crystal  symmetry  method  ρλ along the worst axis [×10⁻¹⁶ Ω m²]
Mg2Pd2In  P4/mbm  DFT (r2SCAN)  12.0